DFT results

PBEsol gives Ta2O5 (space group Cmmm) (at 2.5 GPa) a maximum first-shell O–neighbour separation r_max of 2.187 Å and a relative volume variation of -1.058 %.